At the r2SCAN with semicore states level, an O atom (bonded to 1 Ga and 3 Zn at 1.86 to 2.07 Å) in low-density amorphous InGaZnO4 (4.75 g/cm³) (defect-free, quenched sample 4) (remark: such values missed their lab check; a learned potential made the glass) shows a C_Q (e²qQ/h) of ¹⁷O of -1.55 MHz.